Calculated properties

Re substituting for Mo in WMoGeSi3 [P4mm] (1 in 4) was studied in MS2, where its density of states within about 0.4 eV of the Fermi energy equals 0.155 states/eV per atom.

An isolated sheet of CdCl2 [R-3m, #166] (3 layers) was studied in revPBE+D3(BJ), where its CBM depth below vacuum equals 4.05 eV.

Hg2K(110) [Imma, #74] (6.7 Å film) was studied in revPBE, where its workfunction equals 1.33 eV.

Within PBEsol+D3(BJ)+SOC, an isolated sheet of CuSe [P4/nmm, #129] (1 layer) is found to have a density of states within about 0.2 eV of the Fermi energy of 0.638 states/eV per atom.

ordered Hf0.6Zr0.4S1.8Se0.2 [Cm, #8] was studied in r²SCAN+D3(BJ)-ATM (remark: doubtful: it includes the strain energy of another functional's geometry), where its enthalpy of formation equals -1.85 eV atom⁻¹.

SiGe [Ama2] was studied in PBE0@PBE, where its computed E_g (direct) equals 1.652 eV.

Within DFT-PBE, Ca substituting for Y in LaYS3 [P3m1] (1 in 6) is found to have a unit cell dimension a of 4.527 Å, a lattice parameter c of 7.145 Å, a mean distance between the dopant and its 4 nearest neighbours of 2.778 Å and a volumetric strain based on volume per atom of 0.789 %.

ZrGeO4(100) [I-4m2, #119] (5.8 Å film) was studied in DFT-PBE, where its CBM depth below vacuum equals 3.81 eV.

AlScO3 [R3c, #161] was studied in DFT (r2SCAN), where its computed E_g (direct) equals 5.353 eV.

Within DFT-PBE, Hf2NP(11-20) [R-3m, #166] (3.4 Å film) is found to have a mean nearest-neighbor separation of 2.174 Å, a film thickness (nucleus to nucleus) of 2.747 Å and a minimum nearest-neighbour distance of 2.055 Å.

Within HSE06@PBE, ordered LiCl0.75Br0.25 [Cmmm, #65] is found to have a computed widest band gap in the vicinity of the Fermi level of 6.566 eV and a computed gap between the highest occupied and lowest unoccupied levels of 6.566 eV.

GeSe2(110) [Pa-3, #205] (4.8 Å film) was studied in DFT-PBEsol, where its computed E_g (direct) equals 0.841 eV. Measurements on bulk GeSe2 (P21/c) find a band gap of 2.5 eV (crystalline).

Within DFT-PBEsol, VTiHfWO8 [P2, #3] (remark: doubtful: the cell and its end members may not have kept one structure) is found to have a mixing enthalpy with respect to C222 WTi2VO8 and C222 WHf2VO8 of 5.099 meV per atom.

Within WC, the (11-20) surface of K2ClI [R-3m] (9.1 Å film) is found to have a γ_surf of 0.24 J m-2.

Within PET-MAD-S 1.6 (machine-learned potential), V4NbHf [R-3m, #166] is found to have an isotropic shear modulus μ (Hill approximation) of 48.70 GPa, a polycrystalline Young's modulus (Hill) of 129.6 GPa, a C11 of 189.3 GPa, a C12 of 90.01 GPa, a C13 of 101.2 GPa and a C33 of 187.3 GPa.

Within DFT-PBEsol, a neutral Nb vacancy defect (VNb) (site 2 of 2) in Nb4Ta2C3 [C2/m, #12] (27-atom cell) is found to have a density of states within about 0.4 eV of the Fermi energy of 0.525 states/eV per atom.

Within MACE-MPA-0 (machine-learned potential), a neutral H interstitial in ZnSiN2 [R3m] (28-atom cell, from the pure elements) (remark: doubtful: it includes the strain energy of another functional's geometry) is found to have a formation energy E_f of 1.02 eV.

The (10-10) surface of Re2N [P63/mmc] (9.9 Å film) was studied in DFT-PBE, where its computed band gap E_g equals 0.00 eV.

The (100) surface of FeRh2Sb [I4/mmm] (4.0 Å film) was studied in DFT-PBE, where its mean nearest-neighbor separation equals 2.598 Å, its film thickness (nucleus to nucleus) equals 2.663 Å and its minimum nearest-neighbour distance equals 2.565 Å.

PbCd(11-20) [P-6m2, #187] (10.2 Å film) was studied in WC (remark: doubtful), where its density of states within about 0.2 eV of the Fermi energy equals 0.430 states/eV per atom.

HfSnGeSi3N8 [Pm] was studied in DFT-PBE, where its V/N equals 13.0 Å³ per atom.

Within HSE06@PBE, ordered Ge0.5Si0.5O2(001) [P21/c, #14] (4.7 Å film) is found to have a computed E_g (direct) of 3.154 eV.

The (110) surface of CaSeO3 [Pnma] (7.8 Å film) was studied in HSE06@PBE, where its computed E_g (direct) equals 5.675 eV.

Within DFT-PBEsol, TiHf2N3(001) [Immm, #71] (4.7 Å film) is found to have a workfunction of 3.65 eV.